Calculated properties

clean (0001) surface of cobalt, C atom (bonded to 2 H and 2 C; one of 2 alike) of intact adsorbed BuNH2, coverage 1.19 per nm² by r²SCAN ΔSCF on r²SCAN+rVV10 geometries (remark: not checked against measurements) -> initial-state part of the C 1s shift (relative to C bonded to 2 H and 2 C in gaseous BuNH2, a mean over 2 such atoms, after adding the adsorbate-free surface's work function) 1.36 eV